Computed values

When HoSc2Te6Tl3 (space group C2/m) is calculated with r²SCAN+rVV10 shifted to the HSE06 gap, the refractive index at long wavelengths is 3.15, the electronic permittivity is 9.90, the refractive index at 589 nm is 3.87, the birefringence at long wavelengths is 0.106, the birefringence at 589 nm is 0.074 and the onset of direct absorption at 1 per μm is 1.78 eV.
When FeMnSi2Y2 (space group P-4m2) is calculated with DFT-r2SCAN, the field gradient Vzz (Fe) is -2.68 ×10²¹ V/m², the field gradient's asymmetry (Fe) is 0.81, the field gradient Vzz (Si) is -0.81 ×10²¹ V/m² and the field gradient's asymmetry (Si) is 0.04.
When Ba3Pt2Sn4 (space group C2/m) is calculated with DFT-r2SCAN, the volume is 30.9 Å³/atom.
We ran DFT-r2SCAN on C2Hf4PSn (space group P-6m2) and found that its elastic constant (C11) is 310 GPa, its elastic constant (C12) is 80.4 GPa, its elastic constant (C13) is 96.0 GPa, its elastic constant (C33) is 324 GPa and its elastic constant (C44) is 121 GPa.
We ran DFT-r2SCAN on C2Nb4SbSn (space group P-6m2) (remark: metallic, and in good metals electrons carry most of the heat) and found that its bulk over shear modulus is 2.07, its longitudinal sound speed is 5.84 km/s, its transverse sound speed is 3.16 km/s, its mean sound speed is 3.53 km/s, its Debye temperature is 418 K and its minimum lattice thermal conductivity is 1.1 W/(m K).
When GaNiSrZn (space group R3m) is calculated with DFT-r2SCAN, the field gradient Vzz (Sr) is -7.87 ×10²¹ V/m², the field gradient's asymmetry (Sr) is 0.00, the quadrupole coupling size (Sr) is 58.0 MHz, the highest NQR line (Sr) is 9.67 MHz, the field gradient Vzz (Ni) is 3.92 ×10²¹ V/m² and the field gradient's asymmetry (Ni) is 0.00.
When Ba2InTeO6 (space group Fm-3m) is calculated with DFT-r2SCAN, the bulk modulus is 137 GPa.
When Bi2MnNiO6 (space group R3) is calculated with r²SCAN+U, the bulk over shear modulus is 2.04, the longitudinal sound speed is 4.91 km/s, the transverse sound speed is 2.67 km/s, the mean sound speed is 2.98 km/s, the Debye temperature is 390 K and the minimum lattice thermal conductivity is 1.1 W/(m K).
We ran DFT-r2SCAN on CuS4Sc5 (space group C2/m) and found that its plasma frequency is 2.54 eV, its rms Fermi velocity is 3.25 ×10⁵ m/s, its resistivity times mean free path is 26.2 ×10⁻¹⁶ Ω m², its lowest plasma frequency is 2.24 eV, its highest plasma frequency is 2.74 eV and its resistivity times mean free path along best axis is 23.0 ×10⁻¹⁶ Ω m².
We ran DFT-r2SCAN on ORb5Tl3 (space group Cmcm) and found that its gap slope with pressure is 77.3 meV/GPa, its theoretical gap slope with log volume is -0.79 eV, its theoretical least direct gap slope with log volume is -1.12 eV and its hydrostatic bulk modulus is 10.3 GPa.
We ran DFT-r2SCAN on In2La3Mg3Tl (space group P-62m) and found that its plasma frequency is 1.00 eV, its rms Fermi velocity is 2.98 ×10⁵ m/s, its resistivity times mean free path is 159 ×10⁻¹⁶ Ω m², its lowest plasma frequency is 0.73 eV, its highest plasma frequency is 1.39 eV and its resistivity times mean free path along best axis is 89.0 ×10⁻¹⁶ Ω m².
We ran DFT-r2SCAN on CsH6LiZn2 (space group C2/c) and found that its mean electron mass is 0.50 m_e.
We ran r²SCAN+rVV10 shifted to the HSE06 gap on C2H6TeI2 (space group C2/c) and found that its refractive index at long wavelengths is 2.32, its electronic permittivity is 5.39, its refractive index at 589 nm is 2.94, its birefringence at long wavelengths is 1.156, its birefringence at 589 nm is 2.359 and its onset of direct absorption at 1 per μm is 2.34 eV.
We ran DFT-r2SCAN on Na2AlRh2O6 (space group C2/m) and found that its nearest neighbours (Al–O) is 1.91 Å, its nearest neighbours (Rh–O) is 2.02 Å and its nearest neighbours (Na–O) is 2.35 Å.
When BaAgAs2 (space group Cmcm) is calculated with r²SCAN+rVV10 (remark: metallic, and in good metals electrons carry most of the heat), the bulk over shear modulus is 2.45, the longitudinal sound speed is 3.79 km/s, the transverse sound speed is 1.95 km/s, the mean sound speed is 2.18 km/s, the Debye temperature is 222 K and the minimum lattice thermal conductivity is 0.50 W/(m K).
We ran DFT-r2SCAN on Ca5Si4 (space group C2/m) and found that its mean Bader charge (Ca) is 1.32 e and its mean Bader charge (Si) is -1.64 e.
We ran GW (G₀W₀@HSE06) on Ba2O6SbTl (space group Fm-3m) and found that its theoretical least direct gap is 1.74 eV, its quasiparticle weight at valence top is 0.79, its quasiparticle weight at conduction bottom is 0.84, its theoretical band gap with spin-orbit coupling is 1.75 eV and its theoretical least direct gap with spin-orbit coupling is 1.75 eV.
When Au3Pt (space group C2/m) is calculated with DFT-r2SCAN, the bulk modulus is 179 GPa.
When Ga4Ni4Sr3 (space group I-43m) is calculated with DFT-r2SCAN, the reflectance (450 nm) is 46 %, the reflectance (550 nm) is 53 %, the reflectance (633 nm) is 50 % and the reflectance (650 nm) is 49 %.
We ran DFT-r2SCAN on Ca2GeO4 (space group P2_1/c) and found that its electron mass (at 4° from the normal to the bc plane) is 0.45 m_e, its electron mass (along b) is 0.46 m_e and its electron mass (at 4° from c) is 0.47 m_e.
We ran DFT-HSE06 on Pa2O5 (space group C2/c) and found that its theoretical band gap is 4.55 eV.
We ran DFT-r2SCAN on Ta2Ir2InSb (space group I-42d) and found that its mean Bader basin volume (Ta) is 15.5 Å³, its mean Bader basin volume (Ir) is 24.2 Å³, its mean Bader basin volume (In) is 18.4 Å³ and its mean Bader basin volume (Sb) is 20.9 Å³.
We ran r²SCAN+rVV10 on Cl7Cs3Ru (space group P4/mbm) and found that its energy of formation is -1.71 eV/atom.
We ran DFT-r2SCAN on AuPtY2 (space group Amm2) and found that its unscreened plasma energy of free electrons is 4.30 eV, its least unscreened plasma energy over polarisations is 3.43 eV, its lowest plasmon is 12.17 eV, its plasmonic quality −ε1/ε2 at 633 nm is 0.55, its sunlight absorbed by an opaque piece is 40 % and its daylight through a 10 nm film is 42 %.